Computed values

FeCrSi2 [P21] by rSCAN => DOS near E$_{F}$ (about ±0.2 eV) 0.558 states/eV per atom, spin polarization near the Fermi level -43.46 %, maximum spin magnetic moment on a single atom 1.146 Bohr magnetons